Computed values

Calculations on a C atom (bonded to 3 H and Al; one of 2 alike) of intact adsorbed AlMe2(OiPr) on a-SiO2 (4.1 OH/nm²) (coverage 0.69 per nm²) with r2SCAN ΔSCF on r2SCAN+rVV10 geometries (remark: not checked against measurements; one small patch, and a learned potential made the glass; the surface is metastable, as it has a lower form; at best metastable, as a reacted form is lower) yield a core-level C 1s binding-energy shift (relative to C bonded to 3 H and Al in gaseous AlMe2(OiPr)) of -0.63 eV, an initial-state part of the C 1s shift (relative to C bonded to 3 H and Al in gaseous AlMe2(OiPr)) of 0.13 eV and a final-state (screening) part of the C 1s shift (relative to C bonded to 3 H and Al in gaseous AlMe2(OiPr)) of -0.76 eV.